Calculated properties

formula	space group	case	method	remark	result
the aqueous cleavage of the Ga-P bond of Ga(OH)2(H2O)-PH2 (a cluster model of GaP) by acid hydrolysis with H3O⁺	-	3 further explicit waters, etchant at 1 mol/L, hydrolysis	PBE0-D3(BJ)/SMD//B3LYP-D4	this method missed its lab check; the metal has fewer neighbors than in many solids, so may react far more easily than its film; the metal may hold too few waters; ωB97M-V's barriers on metals are below measured ones	Gibbs energy barrier at 25 °C (largest rise from the reactants or any minimum reached first) 54.7 kJ/mol; log10 of the Eyring rate per bond in s⁻¹ (25 °C, 1 mol/L of etchant) 3.2
oxygen vacancy in amorphous Ga–Zn–O (Ga:Zn = 5:1)	-	averaged over samples	HSE06 (relaxed in HSE06) + transition-state theory with r2SCAN prefactors	a learned potential made the glass; not checked against measurements	log10 of the defect's diffusivity in cm²/s (at 100 °C, Fermi level at the conduction band minimum, with trapping at charge 0) -33.0; log10 of the defect's diffusivity in cm²/s (at 200 °C, Fermi level at the conduction band minimum, with trapping at charge 0) -26.1; log10 of the defect's diffusivity in cm²/s (at 300 °C, Fermi level at the conduction band minimum, with trapping at charge 0) -21.6; log10 of the defect's diffusivity in cm²/s (at 400 °C, Fermi level at the conduction band minimum, with trapping at charge 0) -18.4
near-interfacial O_i defect in an a-HfO2/a-InGaZn4O7 stack	-	defect 7.1 Å deep in amorphous InGaZn4O7 from interface 1, attached to 1 In, 1 O and 1 Zn when its charge is 0, to 1 Ga, 1 In and 1 Zn when it is -2	DFT-HSE06	one site in one model; a metastable level; the defect moves or rebonds away from this site; not converged with the cell's size; this method missed its lab check	transition level above valence band of amorphous InGaZn4O7 (-1/-2) 1.30 eV; transition level below conduction band of amorphous InGaZn4O7 (-1/-2) 1.17 eV; transition level above valence band of amorphous HfO2 (-1/-2) 0.99 eV; transition level below conduction band of amorphous HfO2 (-1/-2) 4.57 eV
gas-phase reaction PH3 → PH + H2	-	-	PBE0-D3(BJ)	not checked against measurements	reaction enthalpy at 298 K 233.3 kJ/mol; reaction entropy at 298 K and 1 bar 116 J/(mol K)
Mo (molybdenum)	Im-3m	(12 5 5) facet, miscut from (211), without reconstruction	RPBE on rescaled PBEsol geometries	not checked against measurements	work function 3.83 eV
tetragonal (P42/nmc) ZrO2 with Si on 6.25% of the cation sites, with the dopants filling adjacent cation planes in turn, normal to the polar phase's c axis	-	stress-free, Zr30Si2O64 cell	DFT (LDA)	not checked against measurements	shortest edge of the pseudocubic cell 5.008 Å; middle edge of the pseudocubic cell 5.051 Å; longest edge of the pseudocubic cell 5.063 Å
gas-phase dissociative electron attachment e⁻ + P(iPr)Cl2 → P(iPr)Cl + Cl⁻	-	-	r2SCAN-D4//ωB97X-D3(BJ)	not checked against measurements	thermochemical threshold energy at 0 K -0.15 eV
Rh(CH2CHCHCH2)Cp adsorbed on Rh(111)	-	-	rev-vdW-DF2	some starts fell apart, so it may be short-lived	zero-point energy change on adsorption -0.08 eV; net Bader charge on the adsorbate 0.07 e; work function change on adsorption (one adsorbate per 1.57 nm²) -1.04 eV; highest harmonic wavenumber of the adsorbate 3112 cm-1
aqueous oxidation of the Si-H bond of Si(NH2)3-H (a cluster model of hydrogen-rich nitride or polysilazane) by HO2⁻	-	3 additional explicit water molecules, 1 M etchant, stepwise oxidation	ωB97M-V/SMD//B3LYP-D4	this method missed its lab check; probably too high, as this functional overestimates saddles with a long O-O bond	Gibbs energy of the second transition state relative to the separated reactants (H-O forms, Si-H breaks, O-O breaks and H transfer, 25 °C) 69.2 kJ/mol
CoZn13	C2/m	-	rev-vdW-DF2	not checked against measurements	harmonic free energy of formation at 200 °C -0.044 eV/atom; harmonic free energy of formation at 300 °C -0.042 eV/atom; harmonic free energy of formation at 400 °C -0.040 eV/atom
W (tungsten)	Im-3m	one helium atom captured by a single vacancy	r2SCAN+rVV10 on rescaled r2SCAN geometries	not checked against measurements	log10 of the vacancies per host atom needed to trap half of the He (100 °C) -64.9; log10 of the vacancies per host atom needed to trap half of the He (400 °C) -35.6; log10 of the vacancies per host atom needed to trap half of the He (800 °C) -22.0
gas-phase dissociative ionization e⁻ + Si(vinyl)Cl2 → SiCl2⁺ + C2H3 + 2 e⁻	-	-	CCSD(T)//ωB97X-D3(BJ)	not checked against measurements	thermochemical threshold energy at 0 K 11.97 eV